Simulation summary

CaHgCl4, nanosheet by PBEsol → ionization potential 7.64 eV
MgSnO2 (P4/nmm) by rev-vdW-DF2 → energy of formation -1.99 eV per atom
cadmium tin arsenide (P-4m2) by PET-OMat-S (machine-learned potential) → volume 29.6 Å³ per atom
Li4PtPdF12 (R-3m) by PBE → mean electron mass 2.60 electron masses